[r2SCAN with HSE06 band edges] ordered Hf0.5Zr0.5O2 (P-1), Pt_i center, atomically ordered alloy (remark: a lower state may be missing; such peaks were too low in GaN): emission maximum assuming radiative hole capture by a center of charge 0 = 1.45 eV
[r2SCAN with HSE06 band edges] orthorhombic ordered Mg0.5Zn0.5O (Pmc21), Cl_i center, atomically ordered alloy (remark: a lower state may be missing; a charge may not be stable; the guest may have taken a host atom's site; such peaks were too low in GaN): emission maximum assuming radiative hole capture by a center of charge -1 = 1.68 eV